Calculated properties

crystal & symmetry & system & functional & remark & result \\
\hline
cadmium zinc oxide (Cd$_3$ZnO$_4$) & Pmn2$_1$ & In atom occupying a Cd lattice site (In$_{Cd}$), site 4b at 0.25 0.33 0.5 & DD-RSH-CAM & further charges may be stable & (+/0) CTL above the VBM 1.90 eV; (+/0) CTL below the CBM 0.01 eV \\
Cu2CdSiSe4 & Pmn21 & Cu vacancy & DFT-HSE06 & - & (0/-) CTL above the VBM 0.07 eV; (0/-) CTL below the CBM 1.50 eV \\